First-principles data

Crystal  Symmetry  Case  Theory  Remark  Isotropic ⁹⁵Mo hyperfine coupling a [MHz]  Axial ⁹⁵Mo hyperfine coupling b (A∥ = a + 2b) [MHz]
bixbyite In2O3  Ia-3  Ga on In's site next to Mo on In's site, charge +2, spin 1/2, on the In site with 6 O at a mean 2.19 Å and the In site with 6 O at a mean 2.19 Å, about C1 symmetry, nucleus: Mo with 6 O at 1.82 to 2.21 Å, part of the defect and with the most spin  r2SCAN on HSE06 geometries  transition-metal guests' couplings missed their lab check; the orbital term is left out, and may be large  86.1  31.8
α-Ge  -  substitutional Mo atom, at the measured lattice, charge 0, spin 1, about Td symmetry, nucleus: Mo with 4 Ge at 2.48 to 2.49 Å, part of the defect and with the most spin  r2SCAN on HSE06 geometries  transition-metal guests' couplings missed their lab check; the orbital term is left out, and may be large  23.2  0.00